First-principles data

subsurface interstitial C under the Ir(100) surface, 1.7 C atoms/nm², most stable site up to 2.15 Å deep / rev-vdW-DF2 (remark: the real surface reconstructs, unlike this one) / lowest of three vibrational eigenfrequencies with only the C atom free to move: 378 cm⁻¹ / C local vibrational mode (LVM) frequency, middle of three, host frozen: 449 cm⁻¹ / C vibrational frequency (highest of three modes, frozen lattice): 757 cm⁻¹
carbon interstitial in the subsurface region of IrSi(011) (Si-terminated), axes b < a < c, 1.3 C atoms/nm², most stable site up to 2.15 Å deep / rev-vdW-DF2 (remark: a whole plane shifted sideways, so it may depend on the slab's size) / lowest of three vibrational eigenfrequencies with only the C atom free to move: 363 cm⁻¹ / C local vibrational mode (LVM) frequency, middle of three, host frozen: 517 cm⁻¹ / C vibrational frequency (highest of three modes, frozen lattice): 804 cm⁻¹
C adatom on the mixed Co/Si-terminated CoSi(100) surface, most favorable site, 1.3 C atoms nm⁻² / rev-vdW-DF2 / lowest of three vibrational eigenfrequencies with only the C atom free to move: 321 cm⁻¹ / C local vibrational mode (LVM) frequency, middle of three, host frozen: 537 cm⁻¹ / C vibrational frequency (highest of three modes, frozen lattice): 854 cm⁻¹
subsurface interstitial C under the Si-terminated Mo3Si(110) surface, 1.5 C atoms/nm², most stable site up to 2.15 Å deep / rev-vdW-DF2 / lowest of three vibrational eigenfrequencies with only the C atom free to move: 356 cm⁻¹ / C local vibrational mode (LVM) frequency, middle of three, host frozen: 435 cm⁻¹ / C vibrational frequency (highest of three modes, frozen lattice): 878 cm⁻¹